Computed values

Task: estimate the DFT-r2SCAN result for a neutral N interstitial in Nb2InC MAX phase (P63/mmc) (32-atom cell).
Answer: near-Fermi-level density of states (DOS, window half-width ≈ 0.4 eV) 0.461 states/eV per atom

Task: estimate the DFT-PBEsol result for a substitutional Ta impurity at the Hf site (Ta_Hf) in cubic HfZr3N4 (No. 221) (1/4 substitution).
Answer: near-Fermi-level density of states (DOS, window half-width ≈ 0.4 eV) 0.301 states/eV per atom

Q: What does optB88-vdW give for WTe2 (Pmn21)?
A: The near-Fermi-level density of states (DOS, window half-width ≈ 0.4 eV) is 0.283 states/eV per atom.

Q: What does DFT-PBEsol give for trigonal Ga3AlN3As (No. 156)?
A: The near-Fermi-level density of states (DOS, window half-width ≈ 0.4 eV) is 0.132 states/eV per atom.